According to MS-PBEl, a two-dimensional structure of Hf$_{2}$TaS$_{5}$Te in Cm, monoclinic (2 layers) (remark: doubtful) has an E$_{vac}$ − E$_{F}$ of 4.77 eV.
According to rev-vdW-DF2, the La$_{5}$As$_{4}$Bi(110) surface in I4/mmm, tetragonal (12.4 Å film) has an E$_{vac}$ − E$_{F}$ of 3.81 eV.
According to PBEsol, the (110) surface of PuBi in Fm-3m (13.4 Å film) (remark: not the ground state) has an E$_{vac}$ − E$_{F}$ of 3.81 eV.
At the r2SCAN level, the Y$_{4}$Ag$_{3}$Zn(110) surface in P4/mmm, tetragonal (10.1 Å film) shows an E$_{vac}$ − E$_{F}$ of 3.39 eV.
According to r2SCAN, the Ir$_{3}$Zn$_{7}$(110) surface in C2/m, monoclinic (14.7 Å film) has an E$_{vac}$ − E$_{F}$ of 4.36 eV.
At the HSE06 level, a slab cut parallel to the (111) plane of Hf$_{3}$Si (about 7 Å thick, with Ni for the outermost Hf) (remark: doubtful: this k-mesh is coarse for a metal) shows an E$_{vac}$ − E$_{F}$ of 4.52 eV.
At the PBEsol level, the Ba$_{3}$Pd$_{2}$Ge$_{4}$(110) surface in C2/m, monoclinic (4.0 Å film) shows an E$_{vac}$ − E$_{F}$ of 2.71 eV.
At the r2SCAN level, the BaY$_{2}$O$_{2}$(101) surface in I4/mmm, tetragonal (7.7 Å film) shows an E$_{vac}$ − E$_{F}$ of 2.50 eV.
At the LDA level, a two-dimensional structure of MnSbTe in P3m1, trigonal (1 layer) (remark: doubtful) shows an E$_{vac}$ − E$_{F}$ of 4.91 eV.
At the r2SCAN level, the (110) surface of Nb8Ge in Fmmm (8.3 Å film) shows an E$_{vac}$ − E$_{F}$ of 3.82 eV.
At the r2SCAN level, the (110) surface of Pd5Sn in C2/m (10.8 Å film) shows an E$_{vac}$ − E$_{F}$ of 4.73 eV.
According to rev-vdW-DF2, the (010) surface of Sr2Ag2Ge in C2/c (11.9 Å film) has an E$_{vac}$ − E$_{F}$ of 3.02 eV.
At the PBEsol level, the (010) surface of Sr2ZnGeN in P21/m (5.6 Å film) shows an E$_{vac}$ − E$_{F}$ of 2.64 eV.
At the r2SCAN level, the AuZn$_{5}$(010) surface in P2$_{1}$/m, monoclinic (4.0 Å film) (remark: doubtful) shows an E$_{vac}$ − E$_{F}$ of 3.91 eV.
According to vdW-DF3-opt1, the SrPd$_{2}$GaSn(100) surface in P4/nmm, tetragonal (9.2 Å film) has an E$_{vac}$ − E$_{F}$ of 3.88 eV.
According to HSE12, a neutral missing hafnium atom in a sheet of HfVS$_{2}$Se$_{2}$ (36-atom cell) (remark: doubtful: this k-mesh is coarse for a metal) has an E$_{vac}$ − E$_{F}$ of 6.13 eV.
According to r2SCAN+rVV10, a two-dimensional structure of MnAlTe$_{4}$ in P2/m, monoclinic (1 layer) has an E$_{vac}$ − E$_{F}$ of 5.40 eV.
At the HSE06 level, the Fe$_{2}$Sb$_{3}$(10$\bar{1}$1) surface in R$\bar{3}$c, rhombohedral (7.8 Å film) (remark: doubtful) shows an E$_{vac}$ − E$_{F}$ of 4.49 eV.
According to HSE06, the Ba$_{2}$ZnAl(11$\bar{2}$0) surface in R3m, rhombohedral (4.5 Å film) has an E$_{vac}$ − E$_{F}$ of 2.40 eV.
According to r2SCAN, the Ta$_{3}$Ni$_{2}$(110) surface in I4/mmm, tetragonal (4.5 Å film) has an E$_{vac}$ − E$_{F}$ of 4.59 eV.
According to PBEsol, a slab cut parallel to the (100) plane of SnAs (tin arsenide) (about 8 Å thick, with Ga for the outermost Sn) has an E$_{vac}$ − E$_{F}$ of 4.61 eV.
According to PBEsol, the Ti$_{3}$In$_{2}$(0001) surface in R$\bar{3}$m, rhombohedral (9.8 Å film) has an E$_{vac}$ − E$_{F}$ of 3.39 eV.
According to PBEsol, the (11-20) surface of Ti2TaCu6 in P6/mmm (10.9 Å film) has an E$_{vac}$ − E$_{F}$ of 4.92 eV.
At the r2SCAN level, the Y$_{5}$HfP$_{6}$(010) surface in C2/m, monoclinic (11.7 Å film) shows an E$_{vac}$ − E$_{F}$ of 3.22 eV.